Calculated properties

## CHCCH(O)CHCCH* → CHCCHCH(O)CC* + H* on Rh(100)
RPBE//rev-vdW-DF2 results
barrier height from the adsorbed reactant to the transition state: 0.95 eV

## CH$_3$CH(CH$_3$)OH* → CH$_3$CH(CH$_2$)OH* + H*, Ru(0001), 1.9 chd nm⁻² precoverage, 1.59 nm² cell, chd: 1,3-cyclohexadiene
r²SCAN+rVV10//rev-vdW-DF2 results
remark: the same calculation in rev-vdW-DF2 missed its lab check on clean surfaces' barriers
barrier height from the adsorbed reactant to the transition state: 0.73 eV

## the reaction Ru(acac)2(CO)2* → Ru(acac)2(CO)* + CO* on Al-terminated RuAl(100) precovered with 2.5 CH3 per nm², 1.61 nm² cell, acac: acetylacetonate
RPBE//rev-vdW-DF2 results
barrier height from the adsorbed reactant to the transition state: 1.08 eV

## reaction TiCpCl3* → Ti(cyclo[CCHCHCHCH])Cl3* + H* on Si-terminated C54-TiSi2(111) precovered with 5.1 I per nm², slab area 1.36 × 10⁻¹⁴ cm² per cell
r²SCAN+rVV10//rev-vdW-DF2 results
remark: the same calculation in rev-vdW-DF2 missed its lab check on clean surfaces' barriers; the barrier may be too high, as the path starts above the reactants' lowest state; the surface itself rearranges; the layer rearranges into a higher form than its reference, and a lower one may exist
barrier height from the adsorbed reactant to the transition state: 1.83 eV
E$_a$,app (from the gas-phase reactant): 1.21 eV
transition-state energy relative to that on the clean surface, both referenced to the gas phase: 0.78 eV

## the reaction Al(dmap)(CH3)2* → Al(CH3)2* + dmap* on Al/Ni-terminated NiAl(110) precovered with 2.4 dmap per nm², 1.64 nm² cell, dmap: 1-dimethylamino-2-propoxide
RPBE//rev-vdW-DF2 results
remark: the layer has a lower arrangement that the search missed; the layer rearranges into a higher form than its reference, and a lower one may exist; the reactant is unbound in this method, so this means little
barrier height from the adsorbed reactant to the transition state: 2.92 eV

## the reaction SiH3* → SiH2* + H* on Ru/Si-terminated CsCl-type RuSi(110) precovered with 14.4 Si per nm², 0.97 nm² cell
r²SCAN+rVV10//rev-vdW-DF2 results
remark: the same calculation in rev-vdW-DF2 missed its lab check on clean surfaces' barriers; the surface itself rearranges; the barrier may be too high, as the path starts above the reactants' lowest state
barrier height from the adsorbed reactant to the transition state: 0.83 eV
reverse barrier referenced to the products adsorbed separately: 0.99 eV

## BH$_2$Cl* → BHCl* + H* on Mo(111)
RPBE//rev-vdW-DF2 results
remark: the barrier may be far too high, as the path may not begin at the reactant's lowest pose; a reactant or product has no intact minimum
barrier height from the adsorbed reactant to the transition state: 0.49 eV

## bond scission in SiF$_2$CH$_3$* yielding SiFCH$_3$* + F* on Si-terminated HfSi(210) (axes chosen so that b < c < a)
r²SCAN+rVV10//rev-vdW-DF2 results
remark: the same calculation in rev-vdW-DF2 missed its lab check
barrier height from the adsorbed reactant to the transition state: 0.30 eV

## reaction TaF$_5$* → TaF$_4$* + F* on Si-terminated TaSi$_2$(10-12) precovered with 6.5 CH$_3$ per nm², slab area 1.53 × 10⁻¹⁴ cm² per cell
r²SCAN+rVV10//rev-vdW-DF2 results
remark: the same calculation in rev-vdW-DF2 missed its lab check on clean surfaces' barriers; the surface itself rearranges; the layer rearranges into a higher form than its reference, and a lower one may exist; getting through the layer probably has a higher barrier
barrier height from the adsorbed reactant to the transition state: 0.59 eV
E$_a$,app (from the gas-phase reactant): -0.07 eV

## reaction (Cp)* → CHCHCHCHCH* on Co/Si-terminated CoSi2(110)
r²SCAN+rVV10//rev-vdW-DF2 results
remark: the same calculation in rev-vdW-DF2 missed its lab check
barrier height from the adsorbed reactant to the transition state: 0.69 eV

## the reaction Cu(hfac)(vtms)* → Cu(vtms)* + hfac* on Al-terminated θ-CuAl2(001) precovered with 13.7 H per nm², 1.83 nm² cell, hfac: hexafluoroacetylacetonate, vtms: vinyltrimethylsilane, SiC5H12
optB88-vdW//rev-vdW-DF2 results
remark: the same calculation in rev-vdW-DF2 missed its lab check on clean surfaces' barriers; the surface itself rearranges; the layer rearranges into a higher form than its reference, and a lower one may exist; it may split as it lands; may include a further rebuilding of the surface
barrier height from the adsorbed reactant to the transition state: 0.02 eV

## Ni(CH$_2$CHCH$_2$)$_2$(ads) → Ni(CH$_2$CHCH$_2$)(CH$_2$CHCH)(ads) + H(ads) on Ni-terminated δ-Ni$_2$Si(100) (axes b < a < c), Cl-precovered at 5.7 nm⁻², slab area 1.05 × 10⁻¹⁴ cm² per cell
r²SCAN+rVV10//rev-vdW-DF2 results
remark: the same calculation in rev-vdW-DF2 missed its lab check on clean surfaces' barriers
barrier height from the adsorbed reactant to the transition state: 1.06 eV
E$_a$,app (from the gas-phase reactant): -0.96 eV

## the reaction Ta((CH3)3CN)(HN(CH3)2)(N(CH3)2)(NH2)* → Ta((CH3)3CN)(N(CH3)2)(NH2)* + HN(CH3)2* on N-terminated ε-TaN(10-11)
r²SCAN+rVV10//rev-vdW-DF2 results
remark: the same calculation in rev-vdW-DF2 missed its lab check
barrier height from the adsorbed reactant to the transition state: 0.63 eV

## Hf(NH)F3(a) → Hf(NH)F2(a) + F(a) on HfN(100)-Hf/N
rev-vdW-DF2 results
remark: this method missed its lab check
barrier height from the adsorbed reactant to the transition state: 1.38 eV

## bond-breaking step H$_2$O$_2$* → OOH* + hydrogen adatom on iridium (111) with a preadsorbed CH$_2$CHCH$_2$ density of 2.9 nm⁻², slab area 1.03 × 10⁻¹⁴ cm² per cell
r²SCAN+rVV10//rev-vdW-DF2 results
remark: the same calculation in rev-vdW-DF2 missed its lab check on clean surfaces' barriers
barrier height from the adsorbed reactant to the transition state: 0.47 eV

## SiHCH3(a) → SiCH3(a) + H(a) on Ti5Si3(0001)-Si/Ti
rev-vdW-DF2 results
remark: this method missed its lab check; the program warned about an electronic state; the barrier may be too low, as DFT didn't follow the whole path
barrier height from the adsorbed reactant to the transition state: 0.35 eV

## reaction AlH2(Me-amd)* → AlH2* + Me-amd* on Al/Cu-terminated η2-CuAl(001) (axes b < c < a), Me-amd: N,N'-dimethylacetamidinate
rev-vdW-DF2 results
remark: this method missed its lab check
barrier height from the adsorbed reactant to the transition state: 0.41 eV
E$_a$,app (from the gas-phase reactant): -1.96 eV

## reaction Ni(CH2CHCH2)(Cp)* → Ni(cyclo[CCHCHCHCH])(CH2CHCH2)* + H* on Ni/Si-terminated NiSi(111) precovered with 1.9 (Cp) per nm², slab area 1.54 × 10⁻¹⁴ cm² per cell
rev-vdW-DF2 results
remark: this method missed its lab check on clean surfaces' barriers
barrier height from the adsorbed reactant to the transition state: 1.30 eV
E$_a$,app (from the gas-phase reactant): -0.67 eV

## the reaction (MeCp)* → cyclo[C(CH3)CHCCHCH]* + H* on Al-terminated D023-ZrAl3(110)
RPBE//rev-vdW-DF2 results
barrier height from the adsorbed reactant to the transition state: 1.37 eV

## reaction Rh(CH2CHCH2)(CO)2* → Rh(CH2CHCH)(CO)2* + H* on Si-terminated MnP-type RhSi(011) (axes b < a < c) precovered with 3.8 N(CH3)2 per nm², slab area 1.58 × 10⁻¹⁴ cm² per cell
rev-vdW-DF2 results
remark: this method missed its lab check on clean surfaces' barriers
barrier height from the adsorbed reactant to the transition state: 1.83 eV
E$_a$,app (from the gas-phase reactant): -0.32 eV
transition-state energy relative to that on the clean surface, both referenced to the gas phase: 1.12 eV

## SiHBr$_2$(ads) → SiHBr(ads) + Br(ads) on tetragonal MoSi$_2$(110) (Mo/Si termination)
r²SCAN+rVV10//rev-vdW-DF2 results
remark: the same calculation in rev-vdW-DF2 missed its lab check; the saddle has no imaginary mode on a rigid slab; the saddle is mainly another motion than the bond's breaking
barrier height from the adsorbed reactant to the transition state: 0.28 eV

## reaction SiHCl3* → SiCl3* + H* on Si-terminated PtSi(011) (axes b < a < c) precovered with 3.8 PF3 per nm², slab area 1.58 × 10⁻¹⁴ cm² per cell
r²SCAN+rVV10//rev-vdW-DF2 results
remark: the same calculation in rev-vdW-DF2 missed its lab check on clean surfaces' barriers; the layer has a lower arrangement that the search missed
barrier height from the adsorbed reactant to the transition state: 0.38 eV
E$_a$,app (from the gas-phase reactant): -0.09 eV
transition-state energy relative to that on the clean surface, both referenced to the gas phase: 0.04 eV

## CH$_3$NC(CH$_3$)NCH$_2$* → CH$_3$NC(CH$_3$)NCH* + H* on Cu(111)
rev-vdW-DF2 results
remark: this method missed its lab check
barrier height from the adsorbed reactant to the transition state: 1.14 eV
E$_a$,app (from the gas-phase reactant): -0.40 eV

## reaction H2* → 2 H* on Al/Ir-terminated IrAl(110) precovered with 3.9 Al per nm², slab area 1.02 × 10⁻¹⁴ cm² per cell
optB88-vdW//rev-vdW-DF2 results
remark: the same calculation in rev-vdW-DF2 missed its lab check on clean surfaces' barriers
barrier height from the adsorbed reactant to the transition state: 1.20 eV
reverse barrier referenced to the products adsorbed separately: 2.40 eV
E$_a$,app (from the gas-phase reactant): 1.12 eV

## reaction AlH(CH3)2* → Al(CH3)2* + H* on Al-terminated γ-TiAl(110) precovered with 8.8 Cl per nm², slab area 1.37 × 10⁻¹⁴ cm² per cell
rev-vdW-DF2 results
remark: this method missed its lab check on clean surfaces' barriers; the surface itself rearranges; the layer rearranges into a lower form than its reference; it may split as it lands; the layer has a lower arrangement that the search missed; counts from the reactant's rearranged layer; the top may be too high, as its layer is in a higher form than the reactant's; the search may have missed a lower arrangement of the layer; may include a further rebuilding of the surface; the layer is metastable
barrier height from the adsorbed reactant to the transition state: 0.60 eV

## the reaction Si3H8* → SiH3SiHSiH3* + H* on Si-terminated IrSi(011) (axes b < a < c) precovered with 5.1 F per nm², 1.57 nm² cell
RPBE//rev-vdW-DF2 results
remark: an adsorbed state may be short-lived; it may split as it lands; the saddle is mainly another motion than the bond's breaking; the reactant is unbound in this method, so this means little
barrier height from the adsorbed reactant to the transition state: 0.13 eV